Calculated properties

Crystal	Method	Remark	Reaction energy (each species adsorbed separately) [eV]
the reaction cyclo[CCH2CH2CCHCH2CHCH]* + O* → cyclo[CCCH2CH2CCHCH2CH]* + OH* on Ir(100)	rev-vdW-DF2	not checked against measurements	-0.50